Simulation summary

| compound | space group | case | functional | remark | result |
|---|---|---|---|---|---|
| Cs2TiBr5I | I4mm | (100) surface, 15.3 Å film | DFT-r2SCAN | - | IP 6.33 eV |
| ScCu2O4 | C2/c | La_Sc, substituted fraction x = 1/4 | DFT-r2SCAN | - | a-axis lattice constant 7.688 Å; cell length b 9.471 Å; unit-cell edge length c 5.502 Å; average nearest-neighbor distance at the 8-coordinate dopant site 2.485 Å; change in average atomic volume 5.432 % |
| CsKMnCl4Br2 | I-4m2 | - | DFT-PBEsol | doubtful | hole effective mass (harmonic mean over directions) 1.257 m_e |
| Hf2Sn | I4/mcm | (101) surface, 12.9 Å film | PET-OMAD-S (machine-learned potential) | - | E_surf 1.60 J/m^2 |
| MnCo6P4 | P-6m2 | - | MACE-MPA-0 (machine-learned potential) | - | C44 97.18 GPa; Poisson's ratio νH in the Hill approximation 0.305 |
| MnFe2Al3 | - | (101) slab, slab thickness ca. 8 Å, Miller indices {310} in the underlying cubic lattice, In substitution at the outermost Al positions | DFT-HSE06 | - | calculated VBM–CBM gap 0.00 eV |
| Mg8ScPt6 | R-3 | - | PET-OMAD-S (machine-learned potential) | - | bulk elastic modulus 92 GPa |
| BeZn2Te3(100) surface | Imm2 | d_slab = 8.4 Å | PBEsol+D3 | doubtful: it includes the strain energy of another functional's geometry | E_surf 0.59 J/m^2 |